DFT results

Hf3TaAl2C2 [P3m1], Sc substituting for Hf (site 2 of 3), 1 in 12 / LDA (remark: doubtful: it includes the strain energy of another functional's geometry) / ΔE_sub 0.54 eV
Al3PAs2 [Pm], Te substituting for P (site 1 of 2), 1 in 8 / LDA (remark: doubtful: it includes the strain energy of another functional's geometry) / ΔE_sub 1.25 eV
Ba2PtCu [R3m, No. 160], zirconium atom occupying a barium lattice site (site 1 of 2), substituted fraction x = 1/14 / rev-vdW-DF2 (remark: doubtful: it includes the strain energy of another functional's geometry) / ΔE_sub 1.18 eV
Bi2Si3O9 [P63/m, No. 176], lutetium atom occupying a bismuth lattice site, substituted fraction x = 1/4 / PBEsol / ΔE_sub -5.30 eV
Pd2Si [P31m, No. 157], gallium atom occupying a silicon lattice site (site 2 of 2), substituted fraction x = 1/9 / PET-MAD-S 1.6 (machine-learned potential) / ΔE_sub -0.06 eV
Ag2GeS3 [Cm, No. 8], lead atom occupying a silver lattice site, substituted fraction x = 1/12 / PBEsol+D3(BJ) (remark: doubtful: it includes the strain energy of another functional's geometry) / ΔE_sub -0.02 eV
Ba4Hf3S10 [I4/mmm, No. 139], bismuth atom occupying a hafnium lattice site (site 2 of 2), substituted fraction x = 1/6 / PBEsol / ΔE_sub 5.75 eV
MoSi2-type Au2Al [I4/mmm], Hg substituting for Al, 1 in 9 / HSE06 / ΔE_sub 1.60 eV
Ru2Al3 [I4/mmm, No. 139], nickel atom occupying an aluminum lattice site (next to 9 Al and 5 Ru), substituted fraction x = 1/27 / PET-OMat-S (machine-learned potential) / ΔE_sub 1.73 eV
Pb6CdTe7 [I4/mmm, No. 139], gallium atom occupying a lead lattice site (site 2 of 3), substituted fraction x = 1/12 / LDA (remark: doubtful: it includes the strain energy of another functional's geometry) / ΔE_sub 0.68 eV
Ba4Mg3Zn [P4/mmm, No. 123], gallium atom occupying a zinc lattice site, substituted fraction x = 1/4 / HSE06 / ΔE_sub -0.42 eV
Rh4Sn3As [Pm, No. 6], platinum atom occupying a rhodium lattice site (next to 1 As, 2 Rh and 5 Sn), substituted fraction x = 1/16 / r2SCAN / ΔE_sub -0.24 eV